1. CuAl3As2Se2 (space group P-4m2): DD-RSH-CAM with spin-orbit coupling calculated DD-RSH-CAM E_g(min. direct) − E_g(fundamental) 0.00 eV
2. ZnSnSbP (space group Cc): DD-RSH-CAM with spin-orbit coupling calculated DD-RSH-CAM E_g(min. direct) − E_g(fundamental) 0.00 eV
3. InAsSe (space group Pnma, #62): DD-RSH-CAM with spin-orbit coupling calculated DD-RSH-CAM E_g(min. direct) − E_g(fundamental) 0.00 eV
4. Sr2BN2Br (space group R-3m, #166): DD-RSH-CAM with spin-orbit coupling calculated DD-RSH-CAM E_g(min. direct) − E_g(fundamental) 0.49 eV
5. Ca4MgO5 (space group C2/m, #12): DD-RSH-CAM calculated DD-RSH-CAM E_g(min. direct) − E_g(fundamental) 0.09 eV
6. ZnAl4As4Se (space group R3m, #160): DD-RSH-CAM with spin-orbit coupling calculated DD-RSH-CAM E_g(min. direct) − E_g(fundamental) 0.47 eV
7. P4Se5 (space group Pna21): DD-RSH-CAM with spin-orbit coupling calculated DD-RSH-CAM E_g(min. direct) − E_g(fundamental) 0.02 eV
8. Ca2BN2Cl (space group Pnma, #62): DD-RSH-CAM calculated DD-RSH-CAM E_g(min. direct) − E_g(fundamental) 0.05 eV
9. ordered ZnSiAs0.5P1.5 (space group C2, #5): DD-RSH-CAM with spin-orbit coupling calculated DD-RSH-CAM E_g(min. direct) − E_g(fundamental) 0.00 eV